The band of the umbrella of SiH3 bonded to Ge (one mode per cell) at the reacting site after the step SiH3Cl(g) → SiH3* + Cl* (at neighbouring atoms of two dimers in one row (bare Ge and bare Ge)) on otherwise H-covered Si(001)-2×1 (2.4 nm² cell) was studied in PBEsol (remark: the product may have lower forms), where its harm. freq. equals 798 cm-1.